DFT results

Within HSE06 (partly with r2SCAN force constants) + T-matrix and Boltzmann transport, Ga-site Pb in GaN (defect charge -1, concentration 1e20 cm⁻³, carrier-phonon scattering not included) (remark: the same calculation in r2SCAN missed its lab check on dopants that give free carriers; the defect's scattering is probably a little low) is found to have a 300 K lattice thermal conductivity k⊥c of 77.9 W/m·K and a κL ∥ c at 300 K of 73.9 W/m·K.
Within PBEsol (partly with r2SCAN force constants) + T-matrix and Boltzmann transport, In-site Au in GaInO4Zn (R3m, rhombohedral) (ordered supercell, charge state 0, 1E+20 defects/cc, isotropic average) (remark: the same calculation in r2SCAN missed its lab check; the real, disordered material conducts heat much less well) is found to have a κL (300 K, defect mass perturbation only) of 20.5 W/m·K and a lattice thermal conductivity κL at 300 K including only the force-constant perturbation of the defect of 20.5 W/m·K.
In-site Zr in InN (defect charge +1, concentration 1e20 cm⁻³, carrier-phonon scattering not included) was studied in r2SCAN + T-matrix and Boltzmann transport (remark: this method missed its lab check on dopants that give free carriers; the defect's scattering is probably a little low), where its 300 K lattice thermal conductivity k⊥c equals 81.1 W/m·K and its κL ∥ c at 300 K equals 87.4 W/m·K.
A Pt interstitial in 4H-CSi (P63mc, hexagonal) (4H structure with 1e20 cm⁻³ charge-neutral defects, mean over crystal directions) was studied in HSE06 (partly with r2SCAN force constants) + T-matrix and Boltzmann transport (remark: the same calculation in r2SCAN missed its lab check; from a small supercell, whose images affect the defect strongly), where its phonon thermal conductivity at 300 K with mean free paths limited to 20 nm by boundary scattering equals 22.3 W/m·K, its phonon thermal conductivity at 300 K with mean free paths limited to 100 nm by boundary scattering equals 40.9 W/m·K and its phonon thermal conductivity at 300 K with mean free paths limited to 1000 nm by boundary scattering equals 56.7 W/m·K.
Within r2SCAN + T-matrix and Boltzmann transport, Ni on Ga's site in alpha-Ga2O3 (R-3c) (charge -1, 2 unpaired electrons, no free-carrier scattering, 1e20 defects/cm³, averaged over directions) (remark: this method missed its lab check on dopants that give free carriers; the defect's scattering is probably a little low; leaves out scattering by the defect's spin or reorientation) is found to have a lattice thermal conductivity κL at 300 K including only the force-constant perturbation of the defect of 16.1 W/m·K.
A substitutional Ca dopant in cubic diamond (C) (defect charge +2, spin moment 2 μB, phonon-electron scattering not included) was studied in r2SCAN + T-matrix and Boltzmann transport (remark: this method missed its lab check on dopants that give free carriers; leaves out scattering by the defect's spin or reorientation; may not be converged in the phonon mesh; rough, as its spin state depends on the k-points), where its lattice thermal conductivity (LTC) with 1 × 10^17 defects/cm^3 at T = 300 K equals 2310 W/m·K, its lattice thermal conductivity at 300 K for a defect concentration of 1 × 10¹⁸ cm⁻³ equals 2140 W/m·K, its lattice thermal conductivity at 300 K for a defect concentration of 1 × 10¹⁹ cm⁻³ equals 1440 W/m·K and its lattice thermal conductivity (LTC) with 1 × 10^20 defects/cm^3 at T = 300 K equals 466 W/m·K.
A Li interstitial in tetragonal rutile O2Sn (defect charge +1, concentration 1e20 cm⁻³, carrier-phonon scattering not included) was studied in PBEsol (partly with r2SCAN force constants) + T-matrix and Boltzmann transport (remark: the same calculation in r2SCAN missed its lab check on dopants that give free carriers; the defect's scattering is probably a little low), where its 300 K lattice thermal conductivity k⊥c equals 28.0 W/m·K and its κL ∥ c at 300 K equals 42.6 W/m·K.
O-site S in corundum (Al2O3) (defect charge +4, off-center S resembling an interstitial next to a vacancy, scattering by free carriers excluded, mean over crystal directions) was studied in r2SCAN + T-matrix and Boltzmann transport (remark: this method missed its lab check on dopants that give free carriers; the defect's scattering is probably a little low), where its lattice thermal conductivity (LTC) with 1 × 10^17 defects/cm^3 at T = 300 K equals 39.5 W/m·K, its lattice thermal conductivity at 300 K for a defect concentration of 1 × 10¹⁸ cm⁻³ equals 39.2 W/m·K, its lattice thermal conductivity at 300 K for a defect concentration of 1 × 10¹⁹ cm⁻³ equals 36.5 W/m·K, its lattice thermal conductivity (LTC) with 1 × 10^20 defects/cm^3 at T = 300 K equals 24.3 W/m·K and its κL at 300 K with 1 × 10²¹ defects/cm³ equals 10.3 W/m·K.
Al-site W in AlN (q = +2, spin 1/2, defects at 1×10²⁶ m⁻³, phonon-electron scattering omitted, mean over crystal directions) was studied in PBEsol (partly with r2SCAN force constants) + T-matrix and Boltzmann transport (remark: the same calculation in r2SCAN missed its lab check on dopants that give free carriers; the defect's scattering is probably a little low; leaves out scattering by the defect's spin or reorientation; from a small supercell, whose images affect the defect strongly; the force constants are rough; sensitive to a small gap between the defect's levels), where its lattice thermal conductivity κL at 300 K including only the force-constant perturbation of the defect equals 147 W/m·K.
Within PBEsol (partly with r2SCAN force constants) + T-matrix and Boltzmann transport, Al-site W in AlSb (defect charge +1, spin moment 2 μB, concentration 1·10²⁰ cm⁻³, neglecting scattering by free electrons and holes) (remark: the same calculation in r2SCAN missed its lab check on dopants that give free carriers; leaves out scattering by the defect's spin or reorientation) is found to have a κL (300 K, defect mass perturbation only) of 20.1 W/m·K.
Within HSE06 (partly with r2SCAN force constants) + T-matrix and Boltzmann transport, a C interstitial in β-N4Si3 (defect charge -2, concentration 1e20 cm⁻³, carrier-phonon scattering not included) (remark: the same calculation in r2SCAN missed its lab check on dopants that give free carriers; the defect's scattering is probably a little low; this method makes the pure crystal's conductivity far too high) is found to have a 300 K lattice thermal conductivity k⊥c of 67.7 W/m·K and a κL ∥ c at 300 K of 124 W/m·K.
Co on B's site in BN (F-43m) (neutral, 2 unpaired electrons) was studied in PBEsol (partly with r2SCAN force constants) + T-matrix and Boltzmann transport (remark: the same calculation in r2SCAN missed its lab check; leaves out scattering by the defect's spin or reorientation; rough, as it's largely extrapolated to long waves; rough, as its electronic state depends on the k-points; the force constants are rough; sensitive to a small gap between the defect's levels), where its κL at 300 K with 1 × 10²¹ defects/cm³ equals 94.9 W/m·K.
A C interstitial in OZn (charge state +1, 1 unpaired electron, free-carrier scattering neglected, defect concentration 1 × 10²⁰ cm⁻³) was studied in PBEsol (partly with r2SCAN force constants) + T-matrix and Boltzmann transport (remark: the same calculation in r2SCAN missed its lab check on dopants that give free carriers; the defect's scattering is probably a little low; leaves out scattering by the defect's spin or reorientation; from a small supercell, whose images affect the defect strongly; rough, as an atom is too loosely held to be harmonic), where its 300 K lattice thermal conductivity k⊥c equals 28.7 W/m·K and its κL ∥ c at 300 K equals 31.1 W/m·K.
Within PBEsol (partly with r2SCAN force constants) + T-matrix and Boltzmann transport, B on In's site in bixbyite In2O3 (Ia-3) (C2-symmetric In site, charge +2, B relaxed off the site, no free-carrier scattering, 1e20 defects/cm³) (remark: the same calculation in r2SCAN missed its lab check on dopants that give free carriers; the defect's scattering is probably a little low) is found to have a lattice thermal conductivity κL at 300 K including only the force-constant perturbation of the defect of 9.00 W/m·K.
Within HSE06 (partly with r2SCAN force constants) + T-matrix and Boltzmann transport, P on Zn's site in zinc-blende ZnSe (F-43m) (charge +1, no free-carrier scattering) (remark: the same calculation in r2SCAN missed its lab check on dopants that give free carriers; the defect's scattering is probably a little low; from a small supercell, whose images affect the defect strongly; rough, as an atom is too loosely held to be harmonic) is found to have a lattice thermal conductivity (LTC) with 1 × 10^17 defects/cm^3 at T = 300 K of 17.3 W/m·K, a lattice thermal conductivity at 300 K for a defect concentration of 1 × 10¹⁸ cm⁻³ of 16.3 W/m·K, a lattice thermal conductivity at 300 K for a defect concentration of 1 × 10¹⁹ cm⁻³ of 13.3 W/m·K, a lattice thermal conductivity (LTC) with 1 × 10^20 defects/cm^3 at T = 300 K of 7.05 W/m·K and a κL at 300 K with 1 × 10²¹ defects/cm³ of 2.05 W/m·K.